First-principles data

hydroxylated α-Al2O3(0001) slab bearing 15.3 bridging OH per square nanometer of surface, band of the antisymmetric C-H stretch of CH2 bonded to two C (mixed with the symmetric C-H stretch of CH3 bonded to C; one mode per cell) at the reacting site after the step O-H* + Ru(EtCp)2 → O-Ru(EtCp)* + EtCpH, in-plane cell area of 1.4 nm² / PBEsol (remark: the product may have lower forms) / mean length of the stretching bonds 1.109 Å
clean β-Si3N4(0001) surface, band of the antisymmetric Si-N stretch of N bonded to three Si (mixed with the skeletal bend at Si bonded to four N; the lower in wavenumber of 2 such; one mode per cell) at the reacting site after the step SiMe3(NMe2) → SiMe3* + NMe2*, in-plane cell area of 1.5 nm² / r²SCAN+rVV10 (remark: the product may have lower forms) / mean length of the stretching bonds 1.771 Å / Cartesian force constant between the bond's two atoms (along the bond) 13.2 eV/Å² / share of the named motion in the band 44 %
amorphous SiO2 surface with 4.1 OH groups per nm², band of the O-C stretch of CH3 bonded to O (mixed with the Si-O stretch of O bonded to C and Si; 3 modes per cell) at the reacting site after the step O-H* + Si(nPr)(OMe)3 → O-Si(OMe)3* + C3H8, in-plane cell area of 1.5 nm² / rev-vdW-DF2 (remark: one small patch, and a learned potential made the glass; the product may have lower forms) / mean length of the stretching bonds 1.442 Å
amorphous InGaZnO4 surface with 6.9 OH groups per nm², band of the O-H stretch of hydrogen-bonded OH bonded to Si (one mode per cell) at the reacting site after the step O-SiH3* + H2O → O-SiH2(OH)* + H2 (earlier: SiH3(NiPr2) binds at O-H and loses NiPr2 as HNiPr2), in-plane cell area of 1.2 nm² / rev-vdW-DF2 (remark: one small patch, and a learned potential made the glass; the product may have lower forms) / mean length of the stretching bonds 1.010 Å
bare Rh(111), band of the O-H stretch of OH bonded to three Rh (one mode per cell) at the reacting site after the step H2O → OH* + H* (H2O dissociates at a bond to H), 1.0 nm² cell / PBEsol (remark: the product may have lower forms) / mean length of the stretching bonds 0.974 Å
Si (001) (2×1 phase, H-capped elsewhere), band of the symmetric B-H stretch of BH2 bonded to two Si (one mode per cell) at the reacting site after the step BH3(g) → BH2* + H* (at neighbouring atoms of two dimers in one row (bare Si and bare Si)), in-plane cell area of 2.4 nm² / r²SCAN+rVV10 (remark: the product may have lower forms) / mean length of the stretching bonds 1.197 Å / Cartesian force constant between the bond's two atoms (along the bond) 21.5 eV/Å²
Ru(0001), with a quarter layer of O in hcp hollows (2×2), band of the antisymmetric N-C stretch of CH3 bonded to N (mixed with the rock of CH3 bonded to N; the lower in wavenumber of 2 such; 2 modes per cell) at the reacting site after the step Ti(NMe2)4 → Ti(NMe2)3* + NMe2*, 1.0 nm² cell / PBEsol (remark: the product may have lower forms) / mean length of the stretching bonds 1.459 Å
clean Ge(001)-2×1, band of the symmetric B-H stretch of BH2 bonded to two Ge (one mode per cell) at the reacting site after the step BH3(g) → BH2* + H* (at the two atoms of one dimer (bare Ge and bare Ge)), 2.6 nm² cell / PBEsol (remark: other bonds also changed, which the equation doesn't show; the product may have lower forms) / mean length of the stretching bonds 1.213 Å
InAs(110) (bare), band of the In-O stretch of O bonded to In and Mo (mixed with the skeletal bend at Mo bonded to As, Cl and two O; skeletal bend at In bonded to three As and O; one mode per cell) at the reacting site after the step MoO2Cl2 → MoO2Cl* + Cl*, in-plane cell area of 1.6 nm² / rev-vdW-DF2 (remark: the product may have lower forms) / mean length of the stretching bonds 2.472 Å
clean (110) surface of tungsten, band of the antisymmetric C-H stretch of CH3 bonded to Si and W (2 modes per cell) at the reacting site after the step SiMe3(NMe2) → SiMe3* + NMe2*, in-plane cell area of 1.1 nm² / PBEsol (remark: the product may have lower forms) / mean length of the stretching bonds 1.103 Å
bare Mo(110), band of the symmetric W-F stretch of F bonded to Mo and W (one mode per cell) at the reacting site before the step WF4* → WF3* + F* (earlier: WF6 dissociates at its bond to F, then the fragment gives F to the face), 1.1 nm² cell / PBEsol / mean length of the stretching bonds 1.965 Å
hydroxyl-terminated monoclinic HfO2(-111) with 2.3 terminal and 2.3 bridged OH per nm², band of the symmetric W-F stretch of F bonded to W (one mode per cell) at the reacting site after the step O-H* + WF6 → O-WF5* + HF, in-plane cell area of 1.3 nm² / r²SCAN+rVV10 (remark: other bonds also changed, which the equation doesn't show; the product may have lower forms) / mean length of the stretching bonds 1.849 Å / Cartesian force constant between the bond's two atoms (along the bond) 27.1 eV/Å²